Calculated properties

## monoclinic Hf₀.₅Zr₀.₅O₂, space group P21/c, doped with lanthanum (12.5% of cation sites) and containing 3.12% compensating oxygen vacancies, stress-free, one quasi-random Hf14Zr14La4O62 cell
r2SCAN+rVV10 results
remark: not checked against measurements
VRH bulk modulus: 172 GPa
shear modulus (Voigt–Reuss–Hill average): 81 GPa

## Pca2₁ HfO₂ with In on 6.25% and Ta on 6.25% of the cation sites, stress-free, one quasi-random Hf28In2Ta2O64 cell
DFT (r2SCAN) results
remark: not checked against measurements
VRH bulk modulus: 212 GPa
shear modulus (Voigt–Reuss–Hill average): 113 GPa

## Pca2₁ ZrO₂ with 6.25% Be on cation sites, compensated by vacancies on 3.12% of O sites, stress-free, one quasi-random Zr30Be2O62 cell
DFT (r2SCAN) results
remark: not checked against measurements
VRH bulk modulus: 186 GPa
shear modulus (Voigt–Reuss–Hill average): 91 GPa

## Pca2₁ Hf₀.₅Zr₀.₅O₂ with an uncompensated oxygen-vacancy concentration of 1.56% of the O sublattice, stress-free, one quasi-random Hf16Zr16O63 cell
hybrid DFT (HSE06) results
remark: not checked against measurements
VRH bulk modulus: 212 GPa
shear modulus (Voigt–Reuss–Hill average): 113 GPa

## polar orthorhombic (Pca21) Hf0.5Zr0.5O2 with Sc on 6.25% of the cation sites, compensating vacancies on 1.56% of the O sites and uncompensated vacancies on 1.56% of the O sites, stress-free, one quasi-random Hf15Zr15Sc2O62 cell
r2SCAN+rVV10 results
remark: not checked against measurements
VRH bulk modulus: 212 GPa
shear modulus (Voigt–Reuss–Hill average): 106 GPa

## Pca2₁ HfO₂ with 12.5% Lu on cation sites, compensated by vacancies on 3.12% of O sites, stress-free, one quasi-random Hf28Lu4O62 cell
hybrid DFT (HSE06) results
remark: not checked against measurements
VRH bulk modulus: 206 GPa
shear modulus (Voigt–Reuss–Hill average): 95 GPa

## ZrO₂ in the polar orthorhombic Pca2_1 structure with Ce replacing 6.25% of the cations, the dopants filling adjacent (001) cation planes of the polar phase in turn, stress-free, Zr30Ce2O64 cell
DFT (LDA) results
remark: not checked against measurements
VRH bulk modulus: 223 GPa
shear modulus (Voigt–Reuss–Hill average): 105 GPa

## polar orthorhombic (Pca21) ZrO₂ with Y on 3.12% of the cation sites and F on 1.56% of the anion sites, stress-free, one quasi-random Zr31YO63F cell
DFT-PBEsol results
remark: not checked against measurements
VRH bulk modulus: 205 GPa
shear modulus (Voigt–Reuss–Hill average): 102 GPa

## Sc-substituted polar orthorhombic Hf₀.₅Zr₀.₅O₂ with Sc on 6.25% of cation sites, having compensating vacancies on 1.56% and uncompensated vacancies on 3.12% of its O sites, stress-free, one quasi-random Hf15Zr15Sc2O61 cell
DFT (r2SCAN) results
remark: not checked against measurements
VRH bulk modulus: 203 GPa
shear modulus (Voigt–Reuss–Hill average): 101 GPa

## Pca2₁ ZrO₂ with Ca on 3.12% and Nb on 6.25% of the cation sites, stress-free, one quasi-random Zr29Nb2CaO64 cell
r2SCAN+rVV10 results
remark: not checked against measurements
VRH bulk modulus: 203 GPa
shear modulus (Voigt–Reuss–Hill average): 106 GPa

## m-phase ZrO₂ (P21/c) containing scandium at 6.25% and niobium at 6.25% of all cations, stress-free, one quasi-random Zr28Sc2Nb2O64 cell
r2SCAN+rVV10 results
remark: not checked against measurements
VRH bulk modulus: 168 GPa
shear modulus (Voigt–Reuss–Hill average): 92 GPa

## Pca2₁ HfO₂ with an uncompensated oxygen-vacancy concentration of 1.56% of the O sublattice, stress-free, Hf32O63 cell
r2SCAN+rVV10 results
remark: not checked against measurements
VRH bulk modulus: 226 GPa
shear modulus (Voigt–Reuss–Hill average): 120 GPa

## Pca2₁ Hf₀.₅Zr₀.₅O₂ with 6.25% Zn on cation sites, compensated by vacancies on 3.12% of O sites, stress-free, one quasi-random Hf15Zr15Zn2O62 cell
hybrid DFT (HSE06) results
remark: not checked against measurements
VRH bulk modulus: 201 GPa
shear modulus (Voigt–Reuss–Hill average): 97 GPa

## monoclinic HfO₂ of space group P21/c doped with Al (12.5% of cation sites) and Si (6.25% of cation sites), compensated by vacancies on 3.12% of O sites, stress-free, one quasi-random Hf26Al4Si2O62 cell
r2SCAN+rVV10 results
remark: not checked against measurements
VRH bulk modulus: 191 GPa
shear modulus (Voigt–Reuss–Hill average): 82 GPa

## polar orthorhombic (Pca21) ZrO2 with Si on 6.25% of the cation sites and uncompensated vacancies on 3.12% of the O sites, stress-free, one quasi-random Zr30Si2O62 cell
DFT-PBEsol results
remark: not checked against measurements
VRH bulk modulus: 195 GPa
shear modulus (Voigt–Reuss–Hill average): 84 GPa

## monoclinic Hf₀.₅Zr₀.₅O₂, space group P21/c, doped with holmium (6.25% of cation sites) and containing 1.56% compensating oxygen vacancies, stress-free, one quasi-random Hf15Zr15Ho2O63 cell
r2SCAN+rVV10 results
remark: not checked against measurements
VRH bulk modulus: 191 GPa
shear modulus (Voigt–Reuss–Hill average): 92 GPa